a-InGaZnO4 (cooling rate 3 K/ps), Zn atom (bonded to 4 O; 2.82 Å from the defect) at an O vacancy (charge +2; the missing O was bonded to 2 Ga and 1 Zn; nearest metals Ga at 1.9 Å, Ga at 2.0 Å, Zn at 2.7 Å, Zn at 2.8 Å and Zn at 3.2 Å) / LAK on r²SCAN geometries (remark: such values missed their lab check; a learned potential made the glass) / ⁶⁷Zn quadrupolar coupling constant C_Q: 30.5 MHz